DFT (LDA) gives In3ScN4 (space group #7) a calculated band gap of 0.94 eV.
DFT (LDA) gives a two-dimensional crystal of SbSBr a mean distance to the nearest neighbour of 2.738 Å, a height between the outermost atoms of 6.053 Å, a lattice constant a of 3.913 Å, a lattice constant b of 5.398 Å and a mean distance from the Sb site to its 6 nearest neighbours of 2.739 Å.